Simulation summary

[rigid-ion Morse (force field)] CaZrSiGeO7 in P1 (remark: doubtful: the cell and its end members may not have kept one structure): mixing energy relative to CaZrSi2O7 and CaZrGe2O7 in the C2 structure = -0.001 meV/atom